Computed values

Crystal  Space group  System  Functional  Remark  Result
gas-phase dissociation LaCl2(OMe) → LaCl(OMe) + Cl  -  -  PBE0-D3(BJ)//ωB97X-D3(BJ)  not checked against measurements  bond dissociation energy D_0 5.23 eV
quartz (silicon dioxide)  P3_221  Ag interstitial, μ_tot(q = 0) = 1 μB, μ_tot(q = -1) = 0 μB, q = -1 in a metastable atomic configuration  HSE06  one charge is never the lowest (negative U); such values missed their lab check  Franck–Condon relaxation energy in charge state 0 after a vertical transition from charge state -1 1.35 eV; Huang–Rhys factor for lattice relaxation after the charge-state change -1 → 0, evaluated in charge state 0 34; accepting-mode phonon energy ħΩ for charge state 0, along the 0/-1 configuration coordinate 32 meV; Franck–Condon relaxation energy in charge state -1 after a vertical transition from charge state 0 1.39 eV; Huang–Rhys factor for lattice relaxation after the charge-state change 0 → -1, evaluated in charge state -1 32; accepting-mode phonon energy ħΩ for charge state -1, along the 0/-1 configuration coordinate 36 meV
indium zinc oxide (amorphous, 1 In per 5 Zn)  -  O atom (bonded to 1 In and 4 Zn; 3.87 Å from the defect) at an O vacancy holding one H (charge +1; as H on metal; the missing O was bonded to 3 In; nearest metals In at 2.1 Å, In at 2.2 Å, In at 2.9 Å, In at 3.5 Å and Zn at 3.6 Å)  r2SCAN  not checked against measurements; a learned potential made the glass; without the cell's charged background, about 0.2 eV higher per unit of positive charge; with the core hole its sign may differ  O 1s XPS binding energy shift (initial-state approximation) referenced to the mean of all O sites in the defect-free film 0.52 eV; initial-state contribution to the O 1s binding energy shift, referenced to the same atom with no defect present 0.16 eV
adsorbate-free W (110) facet  -  Cl atom (in Cl2HSi; bonded to Si) of reacted SiHCl3 (split into Cl2HSi (on W) and Cl (on W)), θ = 0.88 nm⁻²  r²SCAN on r²SCAN+rVV10 geometries  other products may be lower  atoms-in-molecules (AIM) charge on Cl in the ground state -0.75 e; final-state partial charge on Cl from Bader analysis, including the charge of the core hole -0.07 e; increase in the adsorbate's Bader electron population with the core hole (an overestimate of the charge transfer) 0.71